Computed values

crystal & space group & case & theory & avg. NN distance r$_{NN}$ [Å] & minimum distance from Se to its nearest neighbors [Å] & first-shell Se bond distance (max.) [Å] \\
\hline
ScSe & P$\bar{3}$m1 & ε$_{biax}$ = +2% in the (0001) plane, all other strains zero & PBE+D3(BJ) & 2.674 & 2.605 & 2.828 \\